DFT results

formula; system; method; remark; out-of-plane IR intensity per cell [km/mol]
Si(001)-(2×1) surface covered with adsorbed hydrogen; "band of the antisymmetric stretch of H bonded to Ge and Si (one mode per cell) at the reacting site after the step H* + H* → H2(g) (with both atoms from the first of two neighbouring top atoms that aren't dimerised (SiH-H and GeH-H); each site atom also has an outer H), slab model with a cell area of 2.4 nm²"; r²SCAN+rVV10; "not checked against measurements; this method's intensities are noisy on Si and Ge, and weak ones by twofold or more; the product may have lower forms"; 7.4
alpha-cristobalite SiO₂ (101) surface carrying 4.9 × 10¹⁴ single silanols/cm²; "band of the Si-O stretch of OH bonded to Si (mixed with the bend of OH bonded to Si; one mode per cell) at the reacting site after the step Hf-O-H* + SiH3(NiPr2) → Hf-O-SiH3* + HNiPr2 (earlier: HfCl4 binds at O-H and loses Cl as HCl, then H2O replaces the grafted group's Cl with OH, releasing HCl (three times)), slab model with a cell area of 1.6 nm²"; r²SCAN+rVV10; "not checked against measurements; the product may have lower forms"; 27